DFT results

Q: What does DFT (PBEsol) give for Nb₄Ta₂TiZrGe₄ (space group #25)?
A: The E_f is -0.50 eV/atom.

Task: estimate the MACE-MPA-0 (machine-learned potential) result for Rh₃RuZr₂Hf₂ (space group #8).
Answer: E_f -0.79 eV/atom

Q: What does AM05 give for AuHg2InS4 (space group Cm)?
A: The E_f is -0.25 eV/atom.

Task: estimate the AM05 result for Al₄Pd₂Sc₃ (space group #174).
Answer: E_f -0.73 eV/atom

Task: estimate the DFT (LDA) result for Cs₂GeCl₅Br (space group #107) (remark: doubtful: it includes the strain energy of another functional's geometry).
Answer: E_f -1.60 eV/atom

Task: estimate the rSCAN result for Ag₂Rb₂Cs₂PAs (space group #6) (remark: doubtful: it includes the strain energy of another functional's geometry).
Answer: E_f -0.41 eV/atom

Task: estimate the hybrid DFT (HSE06) result for SnAgRhTi (space group #216).
Answer: E_f -0.44 eV/atom

Task: estimate the PET-OMat-S (machine-learned potential) result for Pt₂NiCo (space group #25).
Answer: E_f -0.10 eV/atom

Task: estimate the rev-vdW-DF2 result for GeSnO₂Br₂ (space group #99).
Answer: E_f -1.08 eV/atom

Q: What does OFR2 give for ordered Mg₀.₂₅Hg₀.₇₅Se (space group #160)?
A: The E_f is -0.48 eV/atom.

Q: What does optB88-vdW give for Ge₂H₆Zn (space group #14)?
A: The E_f is 0.15 eV/atom.

Q: What does LAK give for NiLaO₃ (space group #221) (remark: doubtful: it includes the strain energy of another functional's geometry)?
A: The E_f is -2.55 eV/atom.